Simulation summary

A S_I center in gamma-copper(I) iodide (substituted fraction x = 1/16) was studied in GGA-PBEsol, where its substitution energy E_sub equals -0.03 eV.